First-principles data

Q: What does r2SCAN+rVV10//rev-vdW-DF2 give for the reaction CH2N* → HCN* + H* on Ru(10-11) (remark: the same calculation in rev-vdW-DF2 missed its lab check)?
A: The activation barrier from the adsorbed reactant is 0.40 eV.

Q: What does optB88-vdW//rev-vdW-DF2 give for dissociation of adsorbed cyclo[C(CC)CHCHCHCHCH] into cyclo[C(CC)CCHCHCHCH]* and H* on Mo(111) (remark: the same calculation in rev-vdW-DF2 missed its lab check)?
A: The activation barrier from the adsorbed reactant is 0.72 eV.